Calculated properties

Task: estimate the transition-state theory on PBEsol result for a single Ir atom adsorbed at the B step edge (triangular microfacet) of Pd(111) (remark: the same calculation in r2SCAN+rVV10 missed its lab check on barriers; the adatom is metastable, as it's lower once it enters or rearranges the surface).
Answer: hopping rate per path along the step edge, at its foot, at 25 °C 1.4 s⁻¹, hopping rate per path along the step edge, at its foot, at 100 °C 400 s⁻¹, hopping rate per path along the step edge, at its foot, at 250 °C 240000 s⁻¹ and hopping rate per path along the step edge, at its foot, at 400 °C 8.5e+06 s⁻¹

Task: estimate the transition-state theory on r²SCAN+rVV10 with PBEsol's prefactor result for a single Co atom adsorbed at a close-packed step of Ta(110) (remark: this method missed its lab check on barriers; functionals disagree on its spin; the slab's magnetism may be an artefact).
Answer: hopping rate per path along the step edge, at its foot, at 25 °C 53000 s⁻¹, hopping rate per path along the step edge, at its foot, at 100 °C 1.9e+06 s⁻¹, hopping rate per path along the step edge, at its foot, at 250 °C 1.1e+08 s⁻¹ and hopping rate per path along the step edge, at its foot, at 400 °C 1e+09 s⁻¹

Q: What does transition-state theory on RPBE with PBEsol's prefactor give for a single Ir adatom at a B step (with a triangular microfacet) of Hf(0001) (remark: the same calculation in r2SCAN+rVV10 missed its lab check on barriers; the adatom is metastable, as it's lower once it enters or rearranges the surface)?
A: The hopping rate per path along the step edge, at its foot, at 25 °C is 2.7e+08 s⁻¹, the hopping rate per path along the step edge, at its foot, at 100 °C is 1.6e+09 s⁻¹, the hopping rate per path along the step edge, at its foot, at 250 °C is 1.2e+10 s⁻¹ and the hopping rate per path along the step edge, at its foot, at 400 °C is 3.6e+10 s⁻¹.

Task: estimate the transition-state theory on r²SCAN+rVV10 with RPBE's prefactor result for a single Cr atom adsorbed at a close-packed step of Ni(100) (remark: this method missed its lab check on barriers).
Answer: hopping rate per path along the step edge, at its foot, at 25 °C 2e+08 s⁻¹, hopping rate per path along the step edge, at its foot, at 100 °C 1.4e+09 s⁻¹, hopping rate per path along the step edge, at its foot, at 250 °C 1.3e+10 s⁻¹ and hopping rate per path along the step edge, at its foot, at 400 °C 4.5e+10 s⁻¹

Q: What does transition-state theory on r²SCAN+rVV10 give for a single Ni adatom at an A step (with a square microfacet) of Ir(111) (remark: this method missed its lab check on barriers; functionals disagree on its spin)?
A: The hopping rate per path along the step edge, at its foot, at 25 °C is 0.13 s⁻¹, the hopping rate per path along the step edge, at its foot, at 100 °C is 75 s⁻¹, the hopping rate per path along the step edge, at its foot, at 250 °C is 110000 s⁻¹ and the hopping rate per path along the step edge, at its foot, at 400 °C is 5.9e+06 s⁻¹.

Task: estimate the transition-state theory on r²SCAN+rVV10 result for a single Zn adatom at a close-packed step of Mo(110) (remark: this method missed its lab check on barriers; the slab's magnetism may be an artefact).
Answer: hopping rate per path along the step edge, at its foot, at 25 °C 1.4e+06 s⁻¹, hopping rate per path along the step edge, at its foot, at 100 °C 2.5e+07 s⁻¹, hopping rate per path along the step edge, at its foot, at 250 °C 6.9e+08 s⁻¹ and hopping rate per path along the step edge, at its foot, at 400 °C 4.3e+09 s⁻¹

Task: estimate the transition-state theory on RPBE result for a single In adatom at an A step (with a square microfacet) of Co(0001) (remark: the same calculation in r2SCAN+rVV10 missed its lab check on barriers; only a scale, as the barrier is under 3 kT).
Answer: hopping rate per path along the step edge, at its foot, at 250 °C 9.9e+10 s⁻¹ and hopping rate per path along the step edge, at its foot, at 400 °C 1.8e+11 s⁻¹